First-principles data

* F out-diffusion at the Co/Si-terminated CoSi2(110) surface, initial state: most stable site 2.15–4.3 Å deep, final state: most stable subsurface site down to 2.15 Å, moving atom: the most weakly adsorbed of 8 F per cell (9.9 nm⁻²), others remain adsorbed: r2SCAN+rVV10 on rescaled rev-vdW-DF2 geometries (remark: not checked against measurements; the shallow and deep sites lie at nearly one depth; the layer reconstructs the surface, and other reconstructions may be lower; a host atom moved far off its site) overall ΔE‡ (no ZPE correction) 0.85 eV
* Pd(111) with 3.8 F/nm² on the terrace, etch step *PdF + *F → PdF2(g) (the Pd is an adatom, and takes F from the terrace), in-plane supercell area: 1.05 nm2: RPBE//r2SCAN+rVV10 (remark: not checked against measurements; its electronic state is in doubt; the open-shell product is less sure; the saddle may be that of another motion) overall barrier including desorption (largest rise from any state to a later one) 1.78 eV